When ordered Mg₀.₇₅Zn₀.₂₅O (#215) (at 16 gigapascals) is calculated with GLLB-SC, the calculated band gap is 6.1 eV.